Simulation summary

When Mo₃WS₈ (#44) is calculated with PBE+D3(BJ), the directionally averaged hole effective mass (harmonic mean) is 0.697 m0. We ran PBEsol on Sr₃ZrTi₂O₉ (#123) ((110) plane strained biaxially by +1%) (remark: doubtful) and found that its directionally averaged hole effective mass (harmonic mean) is 1.742 m0. We ran rev-vdW-DF2 on WMoSe₄ (#187) ((0001) plane strained biaxially by -1.2%) and found that its directionally averaged hole effective mass (harmonic mean) is 1.012 m0, its total energy per atom referenced to zero strain is 4.169 meV/atom and its average in-plane stress (σxx + σyy)/2 (tensile > 0) is -2.705 GPa. When θ-Al₂O₃ ((001) plane strained biaxially by +1.6%) is calculated with LDA, the directionally averaged hole effective mass (harmonic mean) is 4.059 m0.